Calculated properties

α-cristobalite SiO₂(101) with a single-silanol surface concentration of 4.9 × 10¹⁴ cm⁻², reaction O-H* + Pd(acac)2 → O-Pd(acac)* + Hacac (first ligand exchange), 1.63 nm² cell by HSE06-D3(BJ)//r²SCAN+rVV10 with a ωB97M-V cluster correction (remark: r2SCAN+rVV10 missed its lab check on barriers; the path ends above the lowest product, and the step's own rise may be far lower) => effective activation barrier E_eff (maximum height of any state above any preceding state, desorption included) 2.59 eV
N₃Nb₄ (I4/mmm), vacancy-mediated Mg diffusion, on Nb's site, paired with a vacancy of Nb, rich limits set by the pure elements or spontaneous vacancies, ignoring other compounds by optB86b-vdW on r²SCAN geometries (remark: the same calculation in r2SCAN missed its lab check; diffusion in real samples may be far faster) => activation energy for diffusion including vacancy formation in the niobium-rich limit 5.39 eV, activation energy for diffusion including vacancy formation in the nitrogen-rich limit 3.38 eV
gaseous NbCl4(OtBu)⁻, doublet, anion of: (tert-butoxo)tetrachloroniobium by ωB97X-D3(BJ) => highest Hirshfeld spin population among the chlorine atoms 0.05, Hirshfeld spin density on the OtBu ligand 0.00
the product complex of the gas-phase ligand exchange Pt(acac)2 + SiH2I2 → Pt(acac)I + SiH2IOC(CH3)(CHC(CH3)(O)), singlet; acac: acetylacetonate by r²SCAN-D4//ωB97X-D3(BJ) (remark: not checked against measurements) => ΔH(298 K) relative to separated reactants -131.1 kJ mol⁻¹